First-principles data

r2SCAN+rVV10 gives a surface Hf atom (bonded to 6 O, and to Cl of the adsorbate; 3.1 Å below the adsorbate-free surface's top heavy atom) beside intact adsorbed GeCl4 on a-HfO2 functionalized with OH at 6.7 groups/nm² (surface coverage 0.84 nm⁻²) (remark: one small patch, and a learned potential made the glass; at best metastable, as a reacted form is lower) a smallest bonded Hf–O distance of 2.05 angstrom, a Hf-O bond length (max) of 2.21 angstrom and a bond length between surface Hf and adsorbate Cl of 2.71 angstrom.